Calculated properties

Mn₂AuC(112̄0) surface (R3̄m, No. 166), 4.3 Å thick film by DFT-PBEsol -> work function 4.48 eV
HfMn₂P₂ (I4/mmm, No. 139) by DFT-HSE06 -> calculated band gap 0.00 eV
CsK2InCl6 (R3), F substituting for Cl (site 1 of 2), 1 in 18 by DFT-PBEsol -> calculated widest gap near the Fermi level 3.806 eV, calculated gap between filled and empty levels 3.806 eV
Pd₁₃Te₃ (Fd3̄m, No. 227), Te-site Se (Se_Te) (site 1 of 2), 1 out of 6 by DFT-PBEsol -> density of states within about 0.4 eV of the Fermi level 0.630 states/eV per atom
Hf₂TaTiO₈ (C222, No. 21) by DFT-PBEsol -> net magnetic moment 0.05 μB/atom
Hf₄S₃Se₅ (P3m1, No. 156), Se-site Te (Te_Se) (site 4 of 5), 1 out of 20 by DFT (LDA) (remark: doubtful: it includes the strain energy of another functional's geometry) -> substitution energy 0.91 eV
MgPdAg4Au2 (Fmmm) by EAM (force field) -> energy of mixing from MgPdAu6 and MgPdAg6 in the I4/mmm structure 2.751 meV/atom
ScSbSeTe₂, Se-site Br (Br_Se) in a sheet, 1 out of 4 by N12 -> substitution energy 0.55 eV
Sr₃Ca₃As₄P₂ (P6̄2m, No. 189), neutral vacancy on the Sr sublattice (V_Sr), 36-atom supercell, referenced to the pure elements by PET-OMat-S (machine-learned potential) -> formation energy 3.76 eV
hcp Co (P6₃/mmc, No. 194), substitutional Li atom (Li_Co), 1 out of 36 by SevenNet-l3i5 (machine-learned potential) -> substitution energy -0.14 eV
Y₅Si₃ (Fmmm, No. 69), Si-site Ge (Ge_Si) (10-fold site), 1 out of 12 by DFT-HSE06 -> substitution energy -0.41 eV
AgBSe₂, neutral Ag on the Se site (Ag_Se) (3-fold site) in a sheet, cell size N_atoms = 32 by DFT-r2SCAN (remark: doubtful) -> ionization energy 4.50 eV
CoRh₂Se₄ (Fd3̄m, No. 227) by DFT-r2SCAN -> volume 18.5 Å³/atom
LaPdGa (P6̄m2, No. 187), Ga-site Al (Al_Ga), 1 out of 12 by DFT-r2SCAN -> substitution energy 0.34 eV
TaRh₂Ga (P4/mmm, No. 123), neutral Rh on the Ta site (Rh_Ta), cell size N_atoms = 32 by DFT-HSE06 -> density of states within about 0.4 eV of the Fermi level 0.321 states/eV per atom
Ti₅MoCo₄ (P4/mmm, No. 123), Ti-site Hf (Hf_Ti) (site 2 of 3), 1 out of 20 by DFT-r2SCAN -> density of states within about 0.4 eV of the Fermi level 1.008 states/eV per atom
Sc5Si3 (I4/mcm) by DFT-HSE06 -> calculated band gap 0.00 eV; vs experimental value: Sc5Si3 (P63/mcm): band gap 0 eV (metallic, no gap)
W (Pm3̄n, No. 223), substitutional Y atom (Y_W) (14-fold site), 1 out of 32 by optB88-vdW (remark: doubtful: it includes the strain energy of another functional's geometry) -> substitution energy 2.47 eV
U₂SiGeO₈ (I4̄, No. 82), O-site N (N_O) (next to 1 Ge), 12.5% N doping by PBEsol+SOC (remark: doubtful: the moment doesn't fit the electron count, so bands are partly filled on this k-mesh) -> net spin moment of the cell 2.39 μB, largest spin moment on one atom 1.256 μB, largest orbital moment on one atom, in size 1.724 μB
LaRhSn₅ (P4/mmm, No. 123), neutral Rh on the La site (Rh_La), cell size N_atoms = 28 by DFT-HSE06 -> density of states within about 0.4 eV of the Fermi level 0.358 states/eV per atom
BaPd2InAl (P4/nmm) by WC (remark: doubtful: it includes the strain energy of another functional's geometry) -> formation energy -0.67 eV/atom
Ca₂Pd₃(110) surface (Cmce, No. 64), 4.7 Å thick film by DFT-PBEsol -> density of states within about 0.2 eV of the Fermi level 0.347 states/eV per atom
SnMoS₃Se (C2/m, No. 12), two-dimensional (2D) nanosheet, 2-layer slab by r2SCAN+rVV10 -> mean distance to the nearest neighbour 2.471 Å, height between the outermost atoms 9.249 Å, mean spacing of the layers 5.958 Å
La5Si3O (P63/mcm), B substituting for O, 1 in 4 by DFT-PBEsol -> substitution energy 7.05 eV